Computed values

## HfO2 (Pca2₁), clamped to the polar phase's (011) plane at +3% biaxial strain, in its own lowest orientation
r2SCAN+rVV10 results
Bader charge of Hf (average): 2.73 e
Bader charge of O (average): -1.37 e